First-principles data

(010)-oriented β-Ga2O3 with a hydroxylated surface (terminal OH: 5.8 × 10¹⁴ cm⁻², bridging OH: 5.8 × 10¹⁴ cm⁻²), Ta atom (in C8H24N4Ta; bonded to 4 N, and to O of the surface) of the adsorbed product of the step O-H* + Ta(NMe2)5 → O-Ta(NMe2)4* + HNMe2, 0.73 nm⁻² coverage by r²SCAN on r²SCAN+rVV10 geometries (remark: the product may have lower forms) -> Bader charge of Ta (ground state) 2.62 e, Bader charge of Ta (with the core hole, counting its charge) 2.35 e, adsorbate's gain of Bader electrons with the core hole (which overstates the charge transfer) 0.23
bare α-Al2O3(0001), Ta atom (bonded to 5 N) of intact adsorbed Ta(NMe2)5, coverage 0.73 per nm² by r²SCAN on r²SCAN+rVV10 geometries (remark: partly dissociated, with a bond stretched by over 18%; at best metastable, as a reacted form is lower) -> Bader charge of Ta (ground state) 2.48 e, Bader charge of Ta (with the core hole, counting its charge) 2.18 e, adsorbate's gain of Bader electrons with the core hole (which overstates the charge transfer) 0.14
HfZrO4 (hafnium zirconate) (space group Pc), hafnium-site tantalum complexed with hafnium-site yttrium, polar orthorhombic phase, Hf and Zr in alternate (001) planes, charge 0, atom: Ta with 7 O at 1.89 to 2.22 Å, part of the defect by r2SCAN meta-GGA -> Bader charge of Ta (ground state) 2.93 e
uncovered, distorted (100) face of TaN in its cubic phase, surface Ta atom (bonded to 5 N, and to Zn and C of the adsorbate; 0.6 Å below the adsorbate-free surface's top heavy atom; one of 2 alike) beside intact adsorbed ZnEt2, 0.65 nm⁻² coverage by r²SCAN on r²SCAN+rVV10 geometries (remark: the thin slab distorts; the surface is metastable, as it has a lower form) -> Bader charge of Ta (ground state) 1.71 e, Bader charge of Ta (with the core hole, counting its charge) 1.20 e